Task: estimate the DFT-PBEsol result for Cd6 Mg2 Sr1 (Immm, #71).
Answer: ΔE_f -0.15 eV per atom

Task: estimate the DFT-PBEsol result for Bi2 Ca1 Ge1 O6 (R3, #146).
Answer: ΔE_f -1.81 eV per atom

Q: What does DFT-PBEsol give for Be1 Ca1 S4 Zn2 (I-42m, #121)?
A: The ΔE_f is -1.11 eV per atom.

Q: What does DFT-PBEsol give for Ag1 La1 Pb1 S2 Se1 (Cmcm, #63)?
A: The ΔE_f is -1.06 eV per atom.

Q: What does DFT-r2SCAN give for Al6 As1 N5 (Cm, #8)?
A: The ΔE_f is -1.26 eV per atom.

Q: What does rev-vdW-DF2 give for Nb1 Se1 Si1 (P4/nmm, #129)?
A: The ΔE_f is -0.67 eV per atom.

Task: estimate the r2SCAN+rVV10 result for Ge2 Pt1 Sr1 (R-3m, #166).
Answer: ΔE_f -0.76 eV per atom

Q: What does DFT-r2SCAN give for Hf2 In1 O6 Rb1 (P4/mmm, #123)?
A: The ΔE_f is -2.83 eV per atom.

Task: estimate the rMS-RPBEl result for Mo7 Ru1 (Im-3m, #229).
Answer: ΔE_f 0.07 eV per atom

Q: What does SevenNet-l3i5+D3(BJ) (machine-learned potential) give for CsScSe2 (C2/c)?
A: The ΔE_f is -1.48 eV per atom.

Task: estimate the DFT-r2SCAN result for D019 WCo3 (P63/mmc, #194) (ferromagnetic order) (remark: doubtful: it includes the strain energy of another functional's geometry).
Answer: ΔE_f 0.09 eV per atom

Q: What does DFT-PBEsol give for Ga3 Ru5 (Cmmm, #65)?
A: The ΔE_f is -0.12 eV per atom.